Simulation summary

When Ba3ZnSe4 [R-3c] (-0.8% uniaxial strain along [0001]) is calculated with r²SCAN, the mean transverse strain is 0.167 %.
When tetragonal Cr8Al [I4/mmm] (uniaxially strained by -1% along [001]) is calculated with r²SCAN, the mean transverse strain is 0.226 %.
When tetragonal Ba2ZrS2Te2 [I4/mmm] (uniaxially strained by +1.5% along [001]) is calculated with HSE06, the mean transverse strain is -0.178 %.
When tetragonal TaTiCo2 [P4/mmm] (uniaxially strained by -1.5% along [001]) is calculated with r²SCAN, the mean transverse strain is 0.582 %.
When Ti3Cu4 [I4/mmm] (+1.5% uniaxial strain along [110]) is calculated with PBEsol, the mean transverse strain is -0.336 %.
We ran HSE06 on trigonal MgPbSnTe3 [P3m1] (uniaxially strained by -3% along [0001]) and found that its mean transverse strain is 1.005 %.
We ran r²SCAN on hexagonal Y2SnC [P63/mmc] (uniaxially strained by -1.2% along [11-20]) and found that its mean transverse strain is 0.256 %.
When tetragonal ordered Ge0.75Sn0.25Se0.5Te0.5 [P4mm] (uniaxially strained by +0.8% along [110]) is calculated with HSE06, the mean transverse strain is -0.030 %.